S_Co at the Si-terminated CoSi2(111)/Ru(0001) coincidence interface, interfacial solute density of one atom per 0.86 nm², 7:13 surface cells in coincidence at 5.2°, ruthenium layer strained by 2% and 2% | DFT-PBEsol (remark: not checked against measurements; an idealized interface, with no sites tried inside the Ru) | min E_seg vs. substitutional solute in bulk CoSi2 (E_seg < 0: segregation favored): -0.25 eV
Cu substituting for Co at the coincidence interface of Si-terminated CoSi2(111) with bcc Ta(110), interfacial solute density of one atom per 1.22 nm², 5:8 surface cells in coincidence at 24.7°, tantalum layer strained by 0.5% and -1.5% | RPBE (remark: not checked against measurements; an idealized interface, with no sites tried inside the Ta) | min E_seg vs. substitutional solute in bulk CoSi2 (E_seg < 0: segregation favored): -0.05 eV
Ru substituted for Si in the [1-10]-tilt Σ9 (221) symmetric grain boundary of fluorite CoSi2, solute swapped for a Si atom 2.8 Å from the plane of the boundary, one per 1.27 nm² of boundary area | DFT-r2SCAN (remark: not checked against measurements) | bulk-to-segregation-site energy difference for the solute, substitutional in bulk CoSi2 as reference (negative = exothermic segregation): 0.15 eV
C replacing Si at the CoSi2(111)/w-AlN(000-1) coincidence interface (Si-terminated CoSi2, N-terminated AlN), one impurity atom per 1.10 nm², near-coincidence match of 9:13 surface cells, in-plane rotation 13.9°, misfit accommodated by straining AlN 0.7% and 0.7% | DFT-r2SCAN (remark: not checked against measurements; an idealized interface, with no sites tried inside the AlN; may depend strongly on the coverage) | min E_seg vs. substitutional solute in bulk CoSi2 (E_seg < 0: segregation favored): -0.96 eV
Cl on the Co site at the CSL interface between Si-terminated CoSi2(111) and Ta-terminated TaN(0001) in the WC structure, substituting for Co 1.5 Å from the interface plane, one solute atom per 0.86 nm², matched at 7:12 surface cells, rotated by 10.9°, TaN strained by -2.2% and -2.2% | DFT-r2SCAN (remark: not checked against measurements; an idealized interface, with no sites tried inside the TaN) | bulk-to-segregation-site energy difference for the solute, substitutional in bulk CoSi2 as reference (negative = exothermic segregation): 0.90 eV
C substituting for Si at the coincidence interface of Si-terminated CoSi2(111) with two sheets of graphene, substituting for Si 5.3 Å from the interface plane, one solute atom per 1.10 nm², matched at 3:7 surface cells, rotated by 10.9°, graphene strained by 0.1% and 0.1% | r²SCAN+rVV10 (remark: not checked against measurements; an idealized interface, with no sites tried inside the graphene) | bulk-to-segregation-site energy difference for the solute, substitutional in bulk CoSi2 as reference (negative = exothermic segregation): -0.69 eV
Sb-for-Si substitution at the Ti(0001)/Si-terminated CoSi2(111) CSL interface, substitutional solute on the most compressed Si site, one solute atom per 0.86 nm² of interface, 7:12 surface-cell coincidence, in-plane rotation of 10.9°, in-plane strains of -2.2% and -2.2% in Ti | DFT-r2SCAN (remark: not checked against measurements; an idealized interface, with no sites tried inside the Ti; the partner has distorted; the host has moments that may be an artifact; the interface was relaxed in a higher electronic state) | bulk-to-segregation-site energy difference for the solute, substitutional in bulk CoSi2 as reference (negative = exothermic segregation): 0.10 eV
Mn substituting for Si at the coincidence interface of Si-terminated CoSi2(111) with Si-terminated 3C-SiC(111), one solute atom per 1.10 nm², matched at 9:13 surface cells, rotated by 13.9°, SiC strained by 1.5% and 1.5% | RPBE (remark: not checked against measurements; an idealized interface, with no sites tried inside the SiC) | min E_seg vs. substitutional solute in bulk CoSi2 (E_seg < 0: segregation favored): -0.37 eV